Simulation summary

According to r2SCAN+rVV10, the reaction Ge-Se + HF → Ge-F + H-Se of one molecule with one Ge-Se bond in amorphous GeSe (at one 2.4 Å bond picked as typical, with the attacked Ge bonded to 2 Se and 2 Ge, and the leaving Se to 2 Ge at an angle of 96° to the bond, at the transition state) (remark: a learned potential made the glass; the attacked bond doesn't fully break) has a Bader atomic charge Q of the attacked germanium centre of 0.67 e, a Bader charge of the leaving selenium of -0.39 e, a net atomic charge of the molecule's F from Bader analysis of -0.75 e and a Bader charge on the transferred H atom of 0.32 e. According to DFT (r2SCAN), P on Ta's site in amorphous TaC (mean over sites) (remark: not checked against measurements; a learned potential made the glass; some hops differ from the host atom's; sites were chosen for an easy hop of the host's atom) has an E_b(solute–V_Ta), neighbouring pair, positive for attraction of 0.62 eV and a Q − Q_self for the vacancy hop, with Ta as the self-diffusing atom (barrier difference less binding) of -1.32 eV. At the DFT (PBEsol) level, polar orthorhombic (Pca21) HfO2 with La on 6.25% of the cation sites and compensating vacancies on 1.56% of the O sites ((001) film at +1% biaxial strain, one quasi-random Hf30La2O63 cell, uniform polarization reversal with oxygen crossing the cation planes, through Pbcm) (remark: the same calculation in r2SCAN+rVV10 missed its lab check; real films switch at far lower fields) shows an intrinsic coercive field for forward switching, from the steepest slope of the energy path of 17.5 MV/cm and an intrinsic coercive field for backward switching, from the steepest slope of the energy path of 17.5 MV/cm. According to optB88-vdW//rev-vdW-DF2, the bond scission of adsorbed HCN that gives CH* and N* on platinum (111) (remark: the same calculation in rev-vdW-DF2 missed its lab check) has an activation energy from the adsorbed reactant of 1.59 eV and an apparent activation barrier, referenced to the gas-phase reactant of 0.53 eV. At the HSE06 on r2SCAN geometries (VASP) level, O_Si at the (111) extrinsic stacking fault in Si (No. 227) (charge 0) (remark: not checked against measurements) shows an E_seg at the site nearest the fault plane, negative for binding of 0.005 eV and an E_seg at the most stable site near the fault, negative for binding of -0.024 eV. According to r2SCAN on r2SCAN+rVV10 geometries, a surface Mg atom (bonded to 5 O, and to F of the adsorbate; 1.1 Å below the adsorbate-free surface's top heavy atom; Mg-O 2.01 to 2.12 Å, Mg-adsorbate F 1.98 Å; one of 2 alike) beside reacted WF6 (split into F5OW (with O from the slab, with no bond to the surface) and F (on Mg)) on hydroxylated MgO(111), with 13.1 bridging OH per nm² (coverage 1.09 per nm²) (remark: other products may be lower) has a ground-state partial charge on Mg from Bader analysis of 1.67 e and a QTAIM charge of Mg in the presence of the core hole, including the hole's charge of 2.32 e. At the r2SCAN+rVV10 level, the band of the Zr-O stretch of OH bonded to Hf and Zr (one mode per cell) at the reacting site after the step O-HfCl3* + H2O → O-HfCl2(OH)* + HCl (earlier: HfCl4 binds at O-H and loses Cl as HCl) on OH-terminated monoclinic ZrO2(-111) (4.5 bridging OH nm⁻²) (1.3 nm² cell) (remark: the product may have lower forms) shows an average bond length for the stretching mode of 2.182 angstrom and a k_∥ (Cartesian, interatomic, along the bond) of 5.6 eV/Å². According to hybrid DFT (HSE06), an N vacancy with added H near the interface of Si3N4 on the polar faces of Al0.25Ga0.75N (1.2 Å into the amorphous Si3N4 from interface 1, the metal face, (0001), of Al0.25Ga0.75N against Si3N4) (remark: one site in one model; the passivant doesn't stay bonded at the defect; its depth differs with its charge) has a total spin magnetization in charge state +3 of 1 μ_B, a d_min of the H atom (bond to N, q = +3) of 1.029 angstrom, an IAO atomic charge of H for the defect in charge state +3 of 0.30 e and a highest Hirshfeld atomic spin density, on Si, q = +3 of 0.29 μ_B. According to rev-vdW-DF2, the C(CH3)CH2CH2CHCH ring adsorbed on Ir(100) has a nearest surface Ir distance from adsorbate C of 2.12 angstrom, a nearest surface Ir distance from adsorbate H of 1.88 angstrom, a d_max(C-C) within the adsorbate of 1.54 angstrom and an intramolecular C–H bond length of the adsorbed species of 1.17 angstrom. At the DFT (PBEsol) level, NiSi (No. 62) (MnP-type structure, axes b < a < c, in uniaxial strain normal to (001), lateral lattice held) (remark: not checked against measurements; the structure may change to another form before the highest stress; not well converged with the k-mesh, so an early peak may not be real; in r2SCAN an instability sets in before the peak) shows an ideal strength under uniaxial strain (first maximum of the true stress) of 32.1 GPa and an engineering tensile strain at peak stress of 34.3 %. According to r2SCAN+rVV10, the band of the antisymmetric N-C stretch of CH3 bonded to N (mixed with the rock of CH3 bonded to N; the higher in wavenumber of 2 such; one mode per cell) at the reacting site after the step SiMe3(NMe2) → SiMe3* + NMe2* on clean (111) surface of rhodium (1.0 nm² cell) (remark: not checked against measurements; the product may have lower forms) has an infrared intensity I_⊥ (per cell, field perpendicular to the surface plane) of 0.0 km/mol. According to PBEsol on HSE06 geometries, La on Hf's site next to W on Hf's site in HfZrO4 (Pc) (polar orthorhombic phase, Hf and Zr in alternate (001) planes, charge -1, spin 1, about C1 symmetry, nucleus: O with 2 Zr at 2.08 to 2.34 Å, 1 W at 2.12 Å, 1 Hf at 2.21 Å and 1 O at 2.39 Å, 2.12 Å from the atom with the most spin) has a ¹⁷O isotropic hyperfine coupling constant of 1.06 MHz, an A_dip(¹⁷O) (A∥ = A_iso + 2A_dip) of 2.18 MHz, a ¹⁷O nuclear quadrupole coupling e²Qq/h of -2.85 MHz and a spin density integrated over the atom's Voronoi cell of 0.053 electrons. According to rev-vdW-DF2//r2SCAN+rVV10, the ligand transfer Cl* + HCOOH → HCOO* + HCl, which hands HCOO to a top Ga atom (originally bonded to 3 N and 2 Cl) on GaN(0001) with Cl at three quarters of a monolayer relative to the top Ga layer (1.05 nm² cell) (remark: r2SCAN+rVV10 missed its lab check on barriers; a higher saddle may lie on the way; includes a rearrangement after desorption; the polar slab has an unscreened field) has an overall barrier including desorption (largest rise from any state to a later one) of 1.16 eV. At the DFT (PBEsol) level, O diffusion along the coincidence interface of Cu(111) with Ru(0001) (matched at 13:12 surface cells, rotated by 16.1°, Ru strained by -2.7% and -2.7%) (remark: the same calculation in r2SCAN missed its lab check; an idealized interface; metastable, as the host can rebuild around the defect) shows an energy change on segregation from the lowest-energy site in bulk Cu (negative if energetically favourable) of -0.91 eV. According to HSE06 ΔSCF on r2SCAN+rVV10 geometries, an O atom (bonded to C, and to Hf of the surface) of intact adsorbed acetylacetone (enol) on monoclinic HfO2(001) hydroxylated to 7.6 bridged OH groups/nm² (coverage 0.95 per nm²) (remark: not checked against measurements; at best metastable, as a reacted form is lower) has a shift in oxygen 1s binding energy from that of oxygen bonded to carbon in acetylacetone vapor of -0.26 eV. At the r2SCAN with HSE06 band edges level, As at an interstitial site in GaAl3P4 (No. 215) (an ordered alloy, with the pure elements as reservoirs) (remark: a lower state may be missing; not checked against measurements) shows an E_form (E_F at midgap) of 3.73 eV and an equilibrium charge state for a mid-gap Fermi level of 1 e. At the r2SCAN ΔSCF level, an O atom (neighbours Ga at 1.86 Å (which has 4 O), Ga at 1.91 Å (4 O), In at 2.10 Å (5 O); 1.48 Å from the defect) at an O vacancy (charge +2; the missing O was bonded to 1 In and 2 Ga; nearest metals Ga at 1.9 Å, In at 2.0 Å, Ga at 2.2 Å, In at 2.9 Å and Ga at 3.6 Å) in amorphous indium gallium zinc oxide with an atomic ratio of In:Ga:Zn = 2:3:1 (remark: not checked against measurements; a learned potential made the glass; includes a lasting rearrangement of the glass; without the cell's charged background, about 0.2 eV higher per unit of positive charge) shows an O 1s BE shift vs. mean O BE of the defect-free film of 0.78 eV. According to PW6B95-D3(BJ)//ωB97X-D3(BJ), the oxidative addition reaction CoH(PF3)3 + Si2H6 → CoH(SiH3)2(PF3)3 in the gas phase (remark: the same calculation in ωB97M-V missed its lab check on activation energies) has a ΔH‡(298 K) relative to separated reactants on the singlet surface of -29.2 kJ mol⁻¹. According to r2SCAN+rVV10//rev-vdW-DF2, atomic H on H-precovered (10.2 nm⁻²) Co/Si-terminated CoSi(100) (1.56 nm² cell) (remark: the same calculation in rev-vdW-DF2 missed its lab check on clean surfaces; the slab's lower magnetic state isn't used) has a formation energy w.r.t. H2 gas of -0.07 eV. At the DFT (r2SCAN) level, F on O's site in amorphous In-Ga-Zn oxide (In:Ga:Zn = 3:2:1) (at an O site originally bonded to Ga at 1.97 Å, In at 2.12 Å, In at 2.19 Å, In at 2.22 Å) (remark: a learned potential made the glass; not checked against measurements; one site in one model) shows a Fermi level, counted upwards from the conduction band minimum, at which the ion takes two electrons and parts into a neutral O vacancy and a distant ion (charge +1) of 0.93 eV. According to HSE06 on r2SCAN geometries, an O atom (bonded to 3 In and 2 Zn; 3.07 Å from the defect) at an O vacancy (charge +2; the missing O was bonded to 4 In and 1 Zn; nearest metals In at 2.3 Å, In at 2.3 Å, Zn at 2.4 Å, In at 2.4 Å and In at 2.5 Å) in amorphous indium zinc oxide with an atomic In:Zn ratio of 2:1 (remark: such values missed their lab check; a learned potential made the glass) has a ¹⁷O NMR quadrupolar coupling parameter C_Q of -1.68 MHz. At the HSE06 + one-dimensional multiphonon theory level, a substitutional Mo impurity at the Ga site in zinc blende GaAs (net spin 1 μB at charge 0 and 0 μB at charge -1) (remark: the spin is unsure; other routes probably dominate; depends on where the coupling is taken; such values missed their lab check badly, and real capture can be far faster) shows a direct non-radiative multiphonon capture cross-section for electrons at 300 K, defect initially in charge state 0 of 1.9e-20 cm², a direct non-radiative multiphonon capture cross-section for electrons at 150 K, defect initially in charge state 0 of 2.7e-20 cm², a direct non-radiative multiphonon capture cross-section for electrons at 450 K, defect initially in charge state 0 of 1.5e-20 cm², a direct multiphonon electron capture coefficient at 300 K for the defect in charge state 0 of 9.2e-13 cm³/s and a local Arrhenius activation energy of the electron-capture cross-section σ_n at about 300 K, trap charge 0 before capture of -0.01 eV. According to ωB97M-V/SMD//B3LYP-D4, the aqueous oxidation of the Si-H bond of SiH(SiH3)2-H (a cluster model of silicon) by H2O2 (no further explicit waters, etchant at 1 mol/L, one-step oxidation) (remark: this method missed its lab check) has an E_el(reactant complex) − E_el(separated reactants) of -12.0 kJ mol⁻¹, an electronic energy of the transition state relative to the separated reactants (Si-O forms, H-O forms, Si-H breaks and O-O breaks) of 127.5 kJ/mol and an electronic energy of the exit-channel complex relative to the separated-reactant asymptote of -435.7 kJ mol⁻¹. According to r2SCAN+rVV10, the reaction Zn (adatom) + In (top layer) → Zn (top layer) + In (adatom) (incorporation of an adatom) on clean InAs (110) facet (1.57 nm² cell) (remark: not checked against measurements) has an incorporation energy, with negative values meaning that incorporation is favored of -0.57 eV. At the TASK on r2SCAN geometries level, BAs (F-43m) with C on 6.25% of the B sites (2.3×10²¹ cm⁻³) (periodic array of neutral dopants, at the undoped r2SCAN lattice, no spin-orbit coupling) (remark: the same calculation in HSE06 missed its lab check; the band is ill-defined at some k-points; the Fermi level is uncertain) shows a Fermi level position above the VBM of 1.877 eV. At the ωB97X-D3(BJ) level, the product complex of the gas-phase protolysis Co(EtCp)2 + HI → Co(EtCp)I + EtCpH (doublet; EtCpH: 1-ethylcyclopentadiene) shows a length of the Co–C bond that is cleaved in the reaction of 2.11 angstrom, a Mayer bond order of the Co–C bond broken in the reaction of 1.06, a length of the H–I bond that is cleaved in the reaction of 5.24 angstrom, a Mayer bond order of the H–I bond broken in the reaction of 0.00, a d(Co–I) for the bond formed by the reaction of 2.50 angstrom and a Mayer bond order for the cobalt–iodine bond established in the course of the reaction of 0.95. According to RPBE on rescaled r2SCAN geometries, an added fluorine atom in amorphous Ta75Si25 (mean over cells, without zero-point energy) (remark: not checked against measurements; for H in metallic glasses such barriers are mostly above the measured ones; a learned potential made the glass) has an activation energy Q_p for permeation from gaseous F2 on a per-atom basis of -0.34 eV. According to DFT (r2SCAN), a Ga atom (bonded to 4 O and 1 H; to 4 O without the defect; 1.94 Å from the defect) at an O vacancy with two H 3.4 and 5.8 Å away (charge +2; as one H on metal and a hydroxyl; the missing O was bonded to 2 Ga and 1 Zn; the metals nearest to the vacant site are Ga at 1.7 Å, Ga at 2.0 Å, Zn at 2.2 Å, Ga at 3.3 Å and Zn at 3.4 Å) in amorphous gallium zinc oxide with an atomic Ga:Zn ratio of 2:1 (remark: not checked against measurements; a learned potential made the glass; includes a lasting rearrangement of the glass; without the cell's charged background, about 0.2 eV higher per unit of positive charge; with the core hole its sign may differ) has an initial-state ΔBE(Ga 1s) vs. the Ga mean in the defect-free film of 1.00 eV and a Ga 1s binding energy shift without final-state effects, relative to the same atom in the absence of the defect of 0.73 eV. At the G0W0@ωB97X-D3(BJ)//ωB97X-D3(BJ) level, gaseous Rh(PF3) (name: (trifluorophosphine)rhodium) (remark: not checked against measurements) shows a BE of occupied level 13 (levels counted from the highest, degeneracies grouped) of 22.0 eV, a BE of occupied level 14 (levels counted from the highest, degeneracies grouped) of 37.6 eV and a BE of occupied level 15 (levels counted from the highest, degeneracies grouped) of 39.1 eV. According to B3LYP-D4/C-PCM with 12 explicit outer waters, [AsO2(C2O4)]³⁻(aq) (trigonal pyramidal, singlet, ligand bound by 1 carboxyl O; ligand, in any protonation state: oxalate) has a ⟨r(As–O_carboxyl)⟩ of 2.113 angstrom, a ⟨r(As–O_oxo)⟩ of 1.731 angstrom, a no. of H-bonds donated to outer H₂O of 0.00 and a number of hydrogen bonds accepted from outer-sphere water molecules of 11. At the DFT-LDA level, layered hexagonal (held flat) AlN with Sr on 4.17% of the cation sites and Zr on 4.17% of the cation sites (stress-free, one quasi-random Al44Sr2Zr2N48 cell) (remark: not checked against measurements) shows an a-axis lattice parameter of 3.333 angstrom and a unit-cell parameter c of 4.202 angstrom. At the r2SCAN with semicore states level, a Ga atom (bonded to 4 O at 1.78 to 1.89 Å) in amorphous gallium zinc oxide with an atomic Ga:Zn ratio of 1:1 (defect-free, quenched sample 8) (remark: such values missed their lab check; a learned potential made the glass) shows a ⁷¹Ga quadrupolar coupling constant C_Q of -19.0 MHz.